Calculated properties

* C1 Pb1 Si4 (space group Imm2, orthorhombic), -2.4% strain applied along the [010] axis: optB88-vdW calculated bandgap 0.00 eV
* ordered LiMg₀.₅Zn₀.₅Sb (space group P-4m2, tetragonal): PET-OMat-S (machine-learned potential) C44 27.17 GPa, Hill-averaged Poisson ratio 0.241, longitudinal wave speed cL in a polycrystal 4.141 km s⁻¹, aggregate shear-wave velocity VS 2.418 km s⁻¹, Debye temperature from elastic constants 279.4 K